Simulation summary

InGaWO6 (P-42_1m) by mBEEF → hole mass (harmonic mean over directions) 1.963 m_e
WPd7Pt (Imm2) by r²SCAN → formation energy -0.1 eV/atom
RuRhCoAl (P3m1), (11-20) face, 6.8 Å film by r²SCAN → density of states within about 0.2 eV of the Fermi level 0.755 states/eV per atom, spin polarisation near the Fermi level -28.76 %, largest spin moment on one atom 2.237 μB
UMoC2 (Pnma), (001) face, 11.0 Å film by LDA+SOC → work function 5.0 eV
Ga3AlSe2S2 (Cm) by rev-vdW-DF2 → volume 23 Å³/atom
C15 LaCo2 by DFT-LDA (remark: doubtful: it includes the strain energy of another functional's geometry) → formation energy 0.0 eV/atom
La3AuGa3Ge2 (P-62m) by N12 (remark: doubtful: it includes the strain energy of another functional's geometry) → formation energy -0.8 eV/atom
full-Heusler TiPd2Sn, (110) face, 4.5 Å film by r²SCAN → surface energy 1.3 J/m2
CaCoF4 (I4_1/a), (001) face, 5.5 Å film by r2SCAN+rVV10 → largest spin moment on one atom 2.597 μB
Fr3YLu2S6 (C2/m) by r²SCAN → volume 29 Å³/atom
InScO3 (R3m), (11-20) surface, 6.8 Å film by HSE → ionization energy 7.1 eV
Fe3Pt2, (001)-oriented film, about 9 Å thick ({100} on the underlying cubic axes), with Ru for the outermost Fe by DFT-LDA → net magnetic moment 0.7 μB/atom
Eu2MgSi2O7 (P-42_1m), lanthanum atom occupying a europium lattice site, 1 in 8 by GGA-PBEsol → lattice constant a 8.010 Å, lattice constant c 5.087 Å, mean distance from the doped site to its 8 nearest neighbours 2.572 Å, change in volume per atom 0.409 %
MgZrPd2 (P4/mmm) by PET-OMAD-S (machine-learned potential) → lowest optical phonon at the zone centre (negative if imaginary) 95.61 cm⁻¹
Sr2Ag2ZrSe2S3 (C2/m) by SevenNet-0+D3(BJ) (machine-learned potential) → bulk modulus 60 GPa
Sc5Ru4Rh (P4/mmm) by GGA-PBEsol (remark: without LO-TO splitting) → highest zone-center phonon frequency 307 cm-1
CuAgIn12Bi2 (I4/mmm) by GGA-PBEsol (remark: doubtful: the cell and its end members may not have kept one structure) → energy of mixing from AgIn6Bi and CuIn6Bi in the P4/mmm structure -1.539 meV/atom
ZrS2 (P21/m), (100) surface, 4.8 Å film by HSE → electron affinity 4.7 eV
Ge2Bi2Se5 (P-3m1), two-dimensional (2D) nanosheet, 1 layer by MS0 → electron affinity 4.7 eV
Ti3Ir2In3 (P-62m) by GGA-PBEsol → bulk modulus 153 GPa
Ga2V2O7 (C2/m), (010) face, 8.5 Å film by DFT-LDA → largest spin moment on one atom 0.896 μB
Ir2In3, (0001)-oriented film, about 11 Å thick, with Ga for the outermost In by HISS → density of states within about 0.2 eV of the Fermi level 0.365 states/eV per atom
TiPtO4 (I41md) by GGA-PBEsol → formation energy -1.8 eV/atom
MgTi4InC2 (P-6m2), lead atom occupying a magnesium lattice site, 1 in 4 by BEEF-vdW → density of states within about 0.4 eV of the Fermi level 0.568 states/eV per atom